DFT results

Formula; Space group; System; Method; Remark; Result
Zr (zirconium); P63/mmc, No. 194; Ag impurity; RPBE on r2SCAN geometries; the same calculation in r2SCAN missed its lab check on differences between solutes; equilibrium vacancy-mechanism diffusion activation energy Q, measured from its lowest-energy site 2.69 eV
dried amorphous SiO2 substrate with exposed, strained silicon sites and 1.4 × 10¹⁴ free OH groups per cm²; -; "N atom (in C9H24N3Zr; bonded to 2 C and Zr; N-C 1.44 to 1.45 Å, N-Zr 2.04 Å) of reacted Zr(NEtMe)4 (split into C9H24N3Zr (on O and Si) and C3H8N (on Si)), surface concentration Γ = 0.69 nm⁻²"; r2SCAN ΔSCF on r2SCAN+rVV10 geometries; "its lab check passed, but had no case like this; one small patch, and a learned potential made the glass; the surface is metastable, as it has a lower form; other products may be lower"; N 1s core ionization energy (relative to the vacuum level of the surface with no adsorbate, calibrated using one experimental peak) 402.90 eV
bare W(110); -; O atom (bonded to 3 W of the surface) of adsorbed atomic O, coverage 0.88 per nm²; PBEsol ΔSCF on r2SCAN+rVV10 geometries; its lab check passed, but had no case like this; O 1s XPS peak position on a Fermi-referenced binding-energy scale calibrated with one measured line 530.80 eV
MoO3(C2H2O3)²⁻ (aq); -; "distorted trigonal bipyramidal, singlet, ligand bound by 1 alcohol O and 1 carboxyl O; ligand, in any protonation state: glycolate"; ωB97M-V/SMD//B3LYP-D4 with no outer waters; -; "Mo IAO atomic charge 1.82 e; intrinsic atomic orbital charge on the glycolate ligand -1.34 e; average oxo ligand charge (IAO) -0.83 e"
tetragonal (P42/nmc) ZrO2 with Y on 6.25% of the cation sites, Si on 3.12% of the cation sites and compensating vacancies on 1.56% of the O sites; -; stress-free, one quasi-random Zr29Y2SiO63 cell; HSE06 on r2SCAN+rVV10 geometries; not checked against measurements; "highest occupied energy level vs. that of the polar Pca2_1 polymorph, aligned on the anions -0.17 eV; anion-aligned conduction band edge, with the polar Pca21 phase's conduction band edge as zero 0.35 eV"
the aqueous reaction H3PO4 + SiH2(SiH3)2 → P(O)(OH)2(OSiH(SiH3)2) + H2; -; undissociated molecules at 1 mol/L in pure water, no explicit solvent; LC-ωPBE-D3(BJ)/SMD//B3LYP-D4; checked against only a few measurements; ΔG of reaction (25 °C) -39.2 kJ/mol
C (carbon); Fd-3m, No. 227; uniaxial tension along [111] superimposed on a constant hydrostatic pressure of 4 GPa, other stress components relaxed, stress and strain relative to the hydrostatic state; DFT-r2SCAN; -; "tensile stress (true) at 1% extension 12.2 GPa; tensile stress (true) at 2.5% extension 29.1 GPa; tensile stress (true) at 5% extension 53.0 GPa; tensile stress (true) at 7.5% extension 71.6 GPa; tensile stress (true) at 10% extension 84.5 GPa; tensile stress (true) at 12.5% extension 90.4 GPa"
ZrSi2 (zirconium disilicide); Cmcm, No. 63; randomly distributed O interstitials, concentration of 2.9 per 100 host sites, no thermal vibrations, isotropic average; PBEsol + Kubo-Greenwood; "not checked against measurements; over 15% unsure, as the sampled cells differ; the extrapolation to zero broadening is over 20% unsure"; "electrical resistivity in the T → 0 limit 71.0 micro-ohm cm; ρ_res/c (c = defect concentration) 24 μΩ cm per % of sites"
bilayer of WSSe (Se-W-S from the bottom) on WSSe (S-W-Se from the bottom) midway between AbA BcB and AbA CaC stacking; -; sites labeled bottom to top, uppercase for anions, carriers induced equally by top and bottom gates, Fermi-Dirac occupations at 300 K, frozen geometry; rev-vdW-DF2; not checked against measurements; relative electronic free energy at an electron concentration of 3×10¹³ cm⁻² (AbA BcB stacking as reference) 14.14 meV per unit cell
isolated neutral Sr–Rh diatomic system; -; lowest-lying state found, unrestricted orbitals; scalar-relativistic r2SCAN; -; "⟨S²⟩ at 1.3 Å 0.75; ⟨S²⟩ at 1.4 Å 0.75; ⟨S²⟩ at 1.5 Å 0.75; ⟨S²⟩ at 1.6 Å 0.75; ⟨S²⟩ at 1.8 Å 0.75; ⟨S²⟩ at 2 Å 0.75"
gaseous AsMe3; -; name: trimethylarsine; ωB97M-V//ωB97X-D3(BJ); -; energy change of the cation on relaxation from the neutral geometry -0.64 eV
BiPd; P21/c, No. 14; at the r2SCAN equilibrium geometry, lattice constants ordered a < c < b; r2SCAN + spin-orbit coupling + Boltzmann transport with a constant mean free path; not checked against measurements; "three-axis average of the transverse orbital MR at a field-mean free path product of 100 T nm 2.3 %; three-axis average of the transverse orbital MR at a field-mean free path product of 1000 T nm 56 %; longitudinal orbital magnetoresistance Δρ/ρ at Bℓ = 100 T nm, averaged over three axes 0.88 %; longitudinal orbital magnetoresistance Δρ/ρ at Bℓ = 1000 T nm, averaged over three axes 17 %"
Al_Hf–V_O pair at the 180° domain wall lying in the (010) plane of the polar o-phase (Pca2₁) of Hf0.5Zr0.5O2; -; with the tetragonal pattern reversed and the polar layers in register, which is locally Pbca, cations ordered in planes that alternate along c, charge +1, defect at (0, 0, 0) and (0.25, -0.25, -0.25) of the non-polar parent's cell, 3-fold O site, one defect per 53 Å² of wall; HSE06 on r2SCAN+rVV10 geometries; "not checked against measurements; uncorrected for its images' field, which can attract the wall"; "binding energy of the defect to the domain wall, positive for attraction -0.004 eV; magnitude of the defect energy difference between the two domains 0.718 eV"
gas-phase reaction WF6(OH2) → WF6 + H2O; -; -; r2SCAN-D4//PBE0-D3(BJ); "this method missed its lab check; a ligand is only loosely held"; bond dissociation energy at 298 K (as an enthalpy) 3.7 kJ/mol
aqueous cleavage of the Ge-Ge bond of GeH2(GeH3)-GeH3 (a cluster model of germanium) by two HF; -; direct reaction with 1 M pre-associated etchant without forming an adduct, 3 extra explicit solvent waters; B3LYP-D4/C-PCM; "this method missed its lab check; ωB97M-V's barriers for Ge and SiGe are far above those from measured etch rates"; free-energy increase ΔG at 25 °C between the two states identified by ωB97M-V as setting the barrier 171.7 kJ/mol
dissociation of adsorbed SiHCH3 into adsorbed CH3 and SiH on the Si-terminated (112) surface of tetragonal WSi2; -; -; r2SCAN+rVV10//rev-vdW-DF2; "the same calculation in rev-vdW-DF2 missed its lab check; the surface itself rearranges"; barrier height from the adsorbed reactant to the transition state 1.02 eV
Ru3LaSi2; P6/mmm, No. 191; r²SCAN geometry; DFT-r2SCAN; -; "Sharvin conductance per unit area through the (0001) plane 0.287 ×10¹⁵ S/m²; Sharvin conductance per unit area through the (10-10) plane 0.159 ×10¹⁵ S/m²; Sharvin conductance per unit area through the (11-20) plane 0.157 ×10¹⁵ S/m²; Sharvin conductance per unit area through the (10-11) plane 0.273 ×10¹⁵ S/m²"
gaseous Ga2(C2H6NO)2(Me)4 in the saturated vapor over solid Ga2(C2H6NO)2(Me)4 (C2H6NO has SMILES CN(C)[O-]); -; crystalline molecular solid, P21/c symmetry, primitive-cell Z = 2; r2SCAN+rVV10//rev-vdW-DF2; "the same calculation in rev-vdW-DF2 missed its lab check on differences between like compounds; melting and decomposition are ignored"; mole fraction x at the 1 Torr vapor-pressure temperature 1
amorphous Al2O3 with 7.2 OH/nm²; -; "Mo(CO)6 adsorbed on a full inhibitor layer of bis(dimethylamino)dimethylsilane (bound by SiMe2(NMe2)2 + H* → SiC4H12N* + C2H7N; 1.8 per nm²), 1.11 nm² periodic slab model"; transition-state theory on optB88-vdW//r2SCAN+rVV10; "not checked against measurements; one patch of a glass that a learned potential made; the slab has a lower form; with estimated vibrations"; "Arrhenius E_des for intact molecular desorption at 250 °C 0.60 eV; common logarithm of k_des in s⁻¹ for the molecularly adsorbed species leaving intact at 150 °C 9.3; common logarithm of k_des in s⁻¹ for the molecularly adsorbed species leaving intact at 250 °C 10.7; common logarithm of k_des in s⁻¹ for the molecularly adsorbed species leaving intact at 350 °C 11.6"
amorphous organosilicate dielectric (SiCOH) containing one -CH3 group per silicon atom (simulated as Si22C22O33H66); -; reaction Si-CH3 + NH3 → Si-NH2 + CH4 of one molecule with one Si-CH3 bond, for one 1.84 Å Si–C bond selected for low product energy, attacked Si coordinated by 3 O and 1 C, leaving C by 3 H and 1 Si, at 110°, 112° and 112° to the breaking bond; PBE0-D3(BJ) on r2SCAN+rVV10 geometries; "not checked against measurements; the glass is a bond-switching model"; insertion energy of the intact molecule from the gas phase to a site beside the bond in the empty glass -0.28 eV
AlB2-type LuB2; P6/mmm; r2SCAN structure; r2SCAN + spin-orbit coupling; -; Fermi velocity averaged over the Fermi surface 7.59 ×10⁵ m/s
amorphous In-Zn-O with In:Zn = 1:5; -; Zn atom (bonded to 4 O at 1.98 to 2.04 Å), sample 1, generated by quenching, no defect introduced; LAK on r2SCAN geometries; "such values missed their lab check; a learned potential made the glass"; ⁶⁷Zn NMR quadrupolar coupling parameter C_Q -18.7 MHz
amorphous oxide with a metal composition of In:Ga:Zn = 2:1:3; -; "O atom (bonded to 1 In, 1 Ga and 2 Zn; 3.76 Å from the defect) at an O vacancy holding two H (charge +2; as one H on metal and a hydroxyl; the missing O was bonded to 1 In and 3 Zn; nearest metals Zn at 1.7 Å, Zn at 2.2 Å, Zn at 2.2 Å, In at 2.5 Å and Zn at 3.0 Å)"; HSE06 on r2SCAN geometries; "such values missed their lab check; a learned potential made the glass"; ¹⁷O NMR quadrupolar coupling parameter C_Q 1.87 MHz
dissociative electron attachment to gas-phase CoH2F yielding F⁻ and CoH2; -; -; r2SCAN-D4//ωB97X-D3(BJ); "not checked against measurements; a ground state's spin is unsure; a species has a lower, rearranged form"; thermochemical threshold Eth(0 K) 0.48 eV
atomic helium (one atom) on free-standing perfect graphene; -; at the transition state for permeation; r2SCAN+rVV10; -; "out-of-plane distance from the sheet's midplane 0.00 Å; Bader net charge Q_He -0.11 e; d_min(guest He–sheet C) 1.52 Å; pore expansion (mean in-plane displacement of the nearest atoms away from the guest) 0.10 Å; max. atomic displacement (sheet) 0.10 Å; energy penalty for distortion of the host sheet 1.38 eV"
brookite TiO2 with 1 Al for Ti and 1 Ta for Ti in 8 formula units; -; lowest arrangement found, stress-free, space group P1; r2SCAN+rVV10; "not checked against measurements; the brookite cell's phonons weren't tested"; "average length of the bonds to aluminum 1.905 Å; effective CN of Al atoms 6; average length of the bonds to tantalum 1.970 Å; effective CN of Ta atoms 5.8; average length of the bonds to titanium 1.941 Å; effective CN of Ti atoms 5.7"
clean Ru(0001) surface; -; "MoO2Cl2 adsorbed on a full inhibitor layer of butylphosphonic acid (bound by BuPO3H2 → PC4H10O3* + ½ H2; 5.7 per nm²), less one molecule per cell,, 1.57 nm² periodic slab model"; rev-vdW-DF2//r2SCAN+rVV10; "not checked against measurements; the reference layer relaxed to a lower form"; adsorption energy for molecular (undissociated) adsorption, negative if favorable -1.94 eV
Hf2Si (dihafnium silicide); I4/mcm, No. 140; -; r2SCAN + spin-orbit coupling + Boltzmann transport; the same calculation in r2SCAN missed its lab check; "ρph along the a axis at 295 K 34.1 micro-ohm cm; c-axis phonon-limited resistivity at 295 K 14.3 micro-ohm cm; ρph,avg at 295 K (average over directions) 23.3 micro-ohm cm"
hexagonal lanthanum(III) oxide; P-3m1, No. 164; Mn substitutional on La, spin magnetic moments of 3 and 4 μB in charge states +1 and 0, respectively, metastable in charge state +1; HISS; "one charge is never the lowest (negative U); may be a broken-symmetry spin state; such values missed their lab check"; "vertical luminescence energy for conduction-band electron capture, initial defect charge +1 3.47 eV; vertical photoionization energy for electron emission from charge state 0 5.81 eV"
gaseous ZrCl2(NH2); -; name: amidodichlorozirconium; binary-encounter-Bethe (BEB) theory on Hartree-Fock orbitals with an ωB97M-V threshold; "not checked against measurements; Hartree-Fock's electronic state may differ from DFT's"; "total electron ionization (EI) cross-section maximum 13.0 Å²; electron impact energy at maximum σ_ion 71 eV"
clean TiO2 anatase (101); -; ordered monolayer of the phosphonic acid C11H25O4P (R-PO(OH)2 → RPO3H* + H*, R = 11-hydroxyundecyl, H* on a surface anion); BEEF-vdW on rev-vdW-DF2 geometries; "not checked against measurements; a small difference, which magnifies errors; at one density or more, protons moved, so the layer isn't quite the equation's product"; incremental reaction energy per added molecule (3.45 → 5.17 nm⁻², negative if exothermic) -1.2 eV
slab model of the orthorhombic Pca21 HfO2 (111) surface (free-standing, 2 cation layers); -; uncapped film with its in-plane lattice relaxed, polar direction c, areas of the unrelaxed cut, sides named by that cut's polarization; PBEsol on r2SCAN+rVV10 geometries; "not checked against measurements; the film left that phase as it relaxed, and what it became depends on the search"; "surface excess energy per unit area relative to the parent crystal, averaged over both sides 0.887 J m-2; total energy relative to the bulk m-phase (P21/c) 681.5 meV per cation; vacuum level (VL) offset of the +P face with respect to the −P face 0.00 eV"